crystal	space group	system	method	remark	computed band gap [eV]	measured
TiRuCoGa	F$\bar{4}$3m	P = 4 GPa	DFT-HSE06	doubtful	0.46	-
Cu$_2$ZnSiS$_4$	Pc	+2.4% (100) biaxial strain, out-of-plane dimension fixed	DFT-HSE06	-	2.83	unstrained Cu2ZnSiS4 (α, orthorhombic): band gap = 3.04 eV
LaY3O6	R3	-	DFT-HSE06	-	5.73	-
TiNbWAl$_9$	Fmm2	-	DFT-HSE06	-	0.00	-
RbNaLi$_2$Se$_2$	P4mm	-	optB88-vdW	-	1.97	-
CuAgGa2Br8	C2	at 3 GPa	DFT-HSE06	-	3.46	-
CaScSeS	R3m	-	DFT-HSE06	-	0.00	-
Cd$_7$S$_6$Se	R3m	-	HSEsol+SOC	-	1.42	-
TaNb$_3$Se$_2$	P4mm	(001) plane strained biaxially by -1.5%	HSE06+D3(BJ)	-	0.00	-
YInGe2O7	C2	-1% biaxial strain in the (001) plane	HISS	-	5.88	-
KPd$_2$H	Fd$\bar{3}$m	-	rSCAN	-	0.34	-
CGe$_4$Si	P3m1	-	MGGAC	-	0.00	-